First-principles data

Compound	Symmetry	Functional	Total magnetic moment per atom [μB/atom]
RuIrCo	Imm2	PBE	0.27